Computed values

A (010) slab of Zn$_{6}$AgPt$_{5}$ (space group Cmmm) (t$_{film}$ = 12.0 Å) was studied in WC, where its work function equals 4.69 eV.
Within GGA-PBEsol, the (110) surface of MgScHfFe (space group P4mm) (4.3 Å film) is found to have a work function of 3.67 eV.